[EV93] VRuCuZn in F-43m: net magnetization = 0.22 μ_B/atom